DFT results

Calculations on the Ar–Cd pair (neutral atoms, isolated) (head-on approach along the lowest potential curve found, at the stated c.m. energy) with scalar-relativistic LDA (remark: not checked against measurements) yield a minimum internuclear distance at a collision energy of 1000 eV of 0.582 Å and a minimum internuclear distance at a collision energy of 3000 eV of 0.3942 Å.